Computed values

[r2SCAN meta-GGA] B2 MgAg (Pm-3m, #221), under biaxial strain of +0.8% in the (110) plane (remark: doubtful): energy relative to the unstrained cell = 0.957 meV/atom
[rigid-ion Morse (force field)] magnesia (MgO), shear strain of +3% between the [110] and [001] directions: energy relative to the unstrained cell = 2.814 meV/atom, shear stress = 3.155 GPa